DFT results

Formula & Symmetry & Method & Magnitude of the Re quadrupole coupling constant [MHz] & max. NQR freq. (Re) [MHz] \\
\hline
K3NaRe2O9 & P63/mmc & r2SCAN meta-GGA & 695 & 209 \\